Simulation summary

crystal	space group	functional	mean Bader atomic volume of scandium [Å^3]	mean Bader atomic volume of iron [Å^3]	mean Bader atomic volume of germanium [Å^3]
Sc2FeGe2	C2/m	r²SCAN	11.9	15.9	23.8